| Formula | Case | Method | Remark | ΔE_ads (negative means binding) [eV] |
|---|---|---|---|---|
| adsorbed MoCl5 on a hydroxylated monoclinic HfO2(-111) slab with 2.3 terminal OH, 2.3 bridging OH and 2.3 H2O per square nanometre | coverage 0.76 per nm², intact | HSE06-D3//r²SCAN+rVV10 | not checked against measurements; partly dissociated, with a bond stretched by over 18%; a bond of the surface opens | -3.55 |